Calculated properties

compound & method & remark & distance to the nearest Au atom at the step's foot [Å] & QTAIM charge at the foot of the step [e] & magnitude of the Hirshfeld spin moment at the step's foot [μB] \\
\hline
single W adatom at a close-packed step on vicinal Au(100) & r2SCAN+rVV10 & the adatom is metastable, as it's lower once it enters or rearranges the surface & 2.64 & 0.93 & 2.76 \\